Simulation summary

At the r2SCAN+U (on a learned potential's structures, which DFT didn't relax again where its forces were small, with any size correction from that potential's own relaxations) level, Ni$_{9}$ZnO$_{10}$ (P-1, No. 2) (remark: here with no correction for the supercell's size) shows an E$_{m}$ (O vacancy, 3D) of 2.55 eV. According to r2SCAN (on a learned potential's structures, which DFT didn't relax again where its forces were small, with any size correction from that potential's own relaxations), LaBO3 (Pnma) (ion: O, by: vacancy, directions: 3) has an E$_{m}$ (O vacancy, 3D) of 1.43 eV. According to r2SCAN (on a learned potential's structures, which DFT didn't relax again where its forces were small, with any size correction from that potential's own relaxations), FeAlO4 (P21/c) has an E$_{m}$ (O vacancy, 3D) of 1.67 eV. At the r2SCAN+U (on a learned potential's structures, which DFT didn't relax again where its forces were small, with any size correction from that potential's own relaxations) level, geikielite (magnesium titanium trioxide) (R-3, No. 148) shows an E$_{m}$ (O vacancy, 3D) of 1.47 eV. At the r2SCAN+rVV10 (on a learned potential's structures, which DFT didn't relax again where its forces were small, with any size correction from that potential's own relaxations) level, foordite tin niobate shows an E$_{m}$ (O vacancy, 3D) of 1.79 eV. According to r2SCAN+U (on a learned potential's structures, which DFT didn't relax again where its forces were small, with any size correction from that potential's own relaxations), NiGeTeO$_{6}$ (P-31c, No. 163) (remark: here with no correction for the supercell's size) has an E$_{m}$ (O vacancy, 3D) of 2.85 eV. According to r2SCAN (on a learned potential's structures, which DFT didn't relax again where its forces were small, with any size correction from that potential's own relaxations), gadolinium orthoaluminate perovskite (remark: here with no correction for the supercell's size) has an E$_{m}$ (O vacancy, 3D) of 0.62 eV. At the r2SCAN+U (on a learned potential's structures, which DFT didn't relax again where its forces were small, with any size correction from that potential's own relaxations) level, TiScO$_{3}$ (R-3, No. 148) (remark: here with no correction for the supercell's size) shows an E$_{m}$ (O vacancy, 3D) of 1.01 eV.